the fourth intermediate in the aqueous cleavage of the B-N bond of B(NH2)(OH)-NHB(NH2)2 (a cluster model of boron nitride) by water, 3 further explicit waters, in pure water, associative path; at this point: adduct
functional: ωB97M-V/SMD//B3LYP-D4
Wiberg bond index of the B–N bond to the leaving group: 0.55
IAO partial charge of the central B: 0.83 e
IAO atomic charge on the departing N atom: -0.72 e

the first intermediate in the aqueous cleavage of the B-N bond of B(NH2)2-NHB(NH2)2 (a cluster model of boron nitride) by HF, 3 further explicit waters, etchant at 1 mol/L, associative path; at this point: adduct
functional: ωB97M-V/SMD//B3LYP-D4
Wiberg bond index of the B–N bond to the leaving group: 0.86
IAO partial charge of the central B: 0.84 e
IAO atomic charge on the departing N atom: -0.87 e
B–F Wiberg index for the newly created bond: 0.68

third transition state in the aqueous cleavage of the B-N bond of B(OH)2-NHBH2 (a cluster model of boron nitride) by water, 3 further explicit waters, in pure water, associative path; at this point: B-N breaks
functional: ωB97M-V/SMD//B3LYP-D4
Wiberg bond index of the B–N bond to the leaving group: 0.36
IAO partial charge of the central B: 0.91 e
IAO atomic charge on the departing N atom: -0.77 e